Calculated properties

defect chalcopyrite zinc indium selenide, neutral In vacancy (site 2 of 2), under -1% of biaxial strain in the (001) plane, 35-atom cell, from the pure elements by DFT (r2SCAN) (remark: doubtful: it includes the strain energy of another functional's geometry) → E_form 3.87 eV